Simulation summary

α-quartz silicon(IV) oxide, complex of arsenic incorporated on the silicon sublattice and a vacancy on the oxygen sublattice, total magnetic moment 0 μB for q = +1 and 1 μB for q = 0, metastable configuration at q = 0 by HISS (remark: from an extrapolated curve; such values missed their lab check) → relaxation energy in charge state 0, from the equilibrium geometry of charge state +1 4.07 eV
monoclinic HfO2 (P21/c), interstitial Li, net spin 0 μB at charge +1 and 1 μB at charge 0 by HSE (remark: one charge is never the lowest (negative U); such values missed their lab check) → relaxation energy in charge state +1, from the equilibrium geometry of charge state 0 1.00 eV, Huang–Rhys factor on the q = +1 potential energy surface, starting from the q = 0 structure 25, accepting-mode phonon energy ħΩ for charge state +1, along the +1/0 configuration coordinate 33 meV, accepting-mode phonon energy ħΩ for charge state 0, along the +1/0 configuration coordinate 30 meV
beta-trisilicon tetranitride (P63/m), lead incorporated on the silicon sublattice, total spin moment of 0 μB in the 0 charge state and 1 μB in the -1 charge state by r²SCAN (remark: one charge is never the lowest (negative U); such values missed their lab check) → relaxation energy in charge state 0, from the equilibrium geometry of charge state -1 0.94 eV, Huang–Rhys factor on the q = 0 potential energy surface, starting from the q = -1 structure 17, accepting-mode phonon energy ħΩ for charge state 0, along the 0/-1 configuration coordinate 47 meV, relaxation energy in charge state -1, from the equilibrium geometry of charge state 0 0.90 eV, Huang–Rhys factor on the q = -1 potential energy surface, starting from the q = 0 structure 18, accepting-mode phonon energy ħΩ for charge state -1, along the 0/-1 configuration coordinate 43 meV
4H-carborundum (P63mc), rhenium incorporated on the silicon sublattice, Si(k) site, total magnetization 2 μ_B (q = +1) and 1 μ_B (q = 0) by HISS (remark: such values missed their lab check) → relaxation energy in charge state +1, from the equilibrium geometry of charge state 0 0.31 eV, Huang–Rhys factor on the q = +1 potential energy surface, starting from the q = 0 structure 6.8, accepting-mode phonon energy ħΩ for charge state +1, along the +1/0 configuration coordinate 36 meV, relaxation energy in charge state 0, from the equilibrium geometry of charge state +1 0.28 eV, Huang–Rhys factor on the q = 0 potential energy surface, starting from the q = +1 structure 6.4, accepting-mode phonon energy ħΩ for charge state 0, along the +1/0 configuration coordinate 34 meV